ZrNbO4 (space group P2_1/m, No. 11), under 6 GPa pressure
functional: r2SCAN
average volume per atom: 10.6 Å^3/atom

silver bifluoride (AgHF2) (space group R-3m, No. 166)
functional: r2SCAN+D4
average volume per atom: 13.7 Å^3/atom